Calculated properties

* a-InGaZnO4 (cooling rate 3 K/ps), O atom (bonded to 2 In, 1 Ga and 1 Zn; 2.71 Å from the defect) at interstitial H (charge -1; as H on metal; nearest metals Zn at 1.6 Å, Zn at 1.9 Å, In at 2.5 Å, Zn at 2.7 Å and In at 2.8 Å): r²SCAN (remark: not checked against measurements; a learned potential made the glass; usually not the lowest form at this charge; includes a lasting rearrangement of the glass; without the cell's charged background, about 0.2 eV higher per unit of positive charge; with the core hole its sign may differ) initial-state O 1s binding-energy shift (relative to its element's mean in the defect-free film) 0.10 eV, initial-state O 1s binding-energy shift (relative to the same atom without the defect) 0.04 eV